First-principles data

r²SCAN+rVV10//rev-vdW-DF2 gives the SiBr* + H* → HBr* + Si* step on the Si-terminated (112) facet of tetragonal WSi2 (remark: the same calculation in rev-vdW-DF2 missed its lab check) an activation energy relative to the separately adsorbed reactants of 1.68 eV.